When NbW4 in Fmmm (-1% strain applied along the [010] axis) is calculated with DFT-PBEsol, the density of states within about 0.2 eV of the Fermi energy is 0.413 states/eV per atom, the E_strain is 1.819 meV/atom and the axial stress under uniaxial loading (tensile positive) is -3.593 GPa.

When Ta3V in P2/m (+1.6% isotropic strain within the (001) plane) is calculated with r²SCAN+SOC, the density of states within about 0.2 eV of the Fermi energy is 1.417 states/eV per atom.

We ran DFT-r2SCAN on a 2D slab of HfTaSSe3 (strained +1.6% along both in-plane axes) and found that its density of states within about 0.2 eV of the Fermi energy is 0.385 states/eV per atom, its E_strain is 5.956 meV/atom and its average in-plane stress σ2D (+ tensile, − compressive) is 1.509 N/m.

We ran LAK on cubic NbN and found that its density of states within about 0.2 eV of the Fermi energy is 0.459 states/eV per atom.

We ran revPBE on CoSi in P63/mmc and found that its density of states within about 0.2 eV of the Fermi energy is 0.899 states/eV per atom and its energy relative to the P213 phase is 669.1 meV/atom.

When Ni3Pd in Pm-3m (on the lattice of PdPt3) is calculated with DFT-PBEsol, the density of states within about 0.2 eV of the Fermi energy is 2.153 states/eV per atom, the spin polarisation in the vicinity of the Fermi level is -84.31 %, the shear modulus (VRH average) is 35.44 GPa, the Young's modulus (Voigt–Reuss–Hill average) is 82.17 GPa, the C11 is 76.21 GPa and the C12 is 22.15 GPa.

When antiperovskite Cr3GaN (+1% isotropic strain within the (001) plane) is calculated with SCAN, the density of states within about 0.2 eV of the Fermi energy is 0.885 states/eV per atom.

When Mn3Ir in P63/mmc (-0.75% strain applied along the [1-100] axis) is calculated with PBE+SOC, the density of states within about 0.2 eV of the Fermi energy is 1.096 states/eV per atom.

When FeMn2CGa in P4/mmm is calculated with DFT-PBE (remark: doubtful), the density of states within about 0.2 eV of the Fermi energy is 0.922 states/eV per atom.

We ran DFT (LDA) on SrAg2Hg in Cmcm (+1.2% strain applied along the [001] axis) and found that its density of states within about 0.2 eV of the Fermi energy is 0.404 states/eV per atom.

We ran DFT-PBE on MnFe6Co in P4/mmm (-1.5% isotropic strain within the (001) plane) and found that its density of states within about 0.2 eV of the Fermi energy is 0.849 states/eV per atom, its spin polarisation in the vicinity of the Fermi level is 27.09 %, its largest local spin magnetic moment μ_spin is 2.318 μB, its E_strain is 4.058 meV/atom and its average in-plane normal stress (+ tensile, − compressive) is -3.870 GPa.

When Au4InSn in R3 is calculated with DFT-PBE, the density of states within about 0.2 eV of the Fermi energy is 0.290 states/eV per atom.

We ran DFT-r2SCAN on Sn4S2SeTe in I-4m2 (on the lattice of Ge4S2SeTe) (remark: doubtful) and found that its density of states within about 0.2 eV of the Fermi energy is 0.130 states/eV per atom.

When Ru2Co in C2/c is calculated with DFT-PBE, the density of states within about 0.2 eV of the Fermi energy is 1.051 states/eV per atom.

We ran r²SCAN+rVV10 on Pt3Cd3Ga2 in Pmm2 and found that its density of states within about 0.2 eV of the Fermi energy is 0.309 states/eV per atom.

When PtCoO2 in R-3m is calculated with DFT-PBEsol, the density of states within about 0.2 eV of the Fermi energy is 0.200 states/eV per atom.

When Ca2GaPb in Amm2 (lattice fixed to that of Ca2GaSn) is calculated with DFT-PBEsol (remark: doubtful), the density of states within about 0.2 eV of the Fermi energy is 0.335 states/eV per atom.

When Pd3In in Pm-3m is calculated with revPBE, the density of states within about 0.2 eV of the Fermi energy is 0.772 states/eV per atom, the mean Fermi velocity ⟨vF⟩ is 3.451 10⁵ m/s and the energy per atom referenced to form 1 in space group I4/mmm is 29.83 meV/atom.

We ran DFT-PBE on ordered RuPdGe0.5Si1.5 in Pm and found that its density of states within about 0.2 eV of the Fermi energy is 0.309 states/eV per atom.

We ran TPSS on ordered Ge1.5Si0.5C in P3m1 (pressure: 2 GPa) and found that its density of states within about 0.2 eV of the Fermi energy is 0.287 states/eV per atom.

We ran DFT-PBE on MnCo3PbGa3 in R3 (+2% isotropic strain within the (0001) plane) and found that its density of states within about 0.2 eV of the Fermi energy is 0.454 states/eV per atom, its spin polarisation in the vicinity of the Fermi level is -27.34 % and its largest local spin magnetic moment μ_spin is 3.501 μB.

We ran rSCAN on TiVGe2Si2 in F222 (under +3.38% shear between [001] and [100]) and found that its density of states within about 0.2 eV of the Fermi energy is 0.339 states/eV per atom.

We ran WC on zinc blende TaC and found that its density of states within about 0.2 eV of the Fermi energy is 0.364 states/eV per atom, its mean Fermi velocity ⟨vF⟩ is 6.876 10⁵ m/s, its shear modulus (VRH average) is 82.06 GPa, its Young's modulus (Voigt–Reuss–Hill average) is 220.6 GPa and its energy relative to the rock-salt phase is 599.2 meV/atom. Experiment gives TaC (B1, Fm-3m) a shear modulus of 220 GPa (300 K). Experiment gives TaC (Fm-3m) a Young's modulus of 550 GPa.

We ran DFT (LDA) on tetragonal Nb4N3 and found that its density of states within about 0.2 eV of the Fermi energy is 0.404 states/eV per atom.